compound, functional, remark, diffusion barrier of the Hf_CuV_Cu pair along [1-10] [eV], diffusion barrier of the Hf_CuV_Cu pair along [33-2] [eV]
Hf diffusion along the Σ11 (113)[1-10] symmetric tilt grain boundary in fcc Cu, GGA-PBEsol, the same calculation in r2SCAN missed its lab check, 1.29, 1.56